rev-vdW-DF2 run on reaction Al(CH₃)₂Cl* → Al(CH₃)₂* + Cl* on Al-terminated D023-ZrAl₃(110) finished: Al-Cl bond length in the transition state (breaking bond) = 3.08 Å, magnitude of the imaginary frequency at the transition state in the rigid-slab approximation = 62 1/cm, q_ads(TS), net Bader charge = -1.25 e, zero-point energy correction to the forward activation energy = -0.01 eV